Simulation summary

A neutral Te atom on Ge's site in clean Ge(001)-(2×1) (surface supercell of 1.28 nm²) was studied in RPBE//r2SCAN+rVV10 (remark: r2SCAN+rVV10 missed its lab check; includes a rearrangement of the surface; may include the trapping of the dopant's carrier; the dopant has lost some of that site's bonds), where its E_seg, 9th → 4th layer, under a dimer row (negative if favorable) equals -0.75 eV.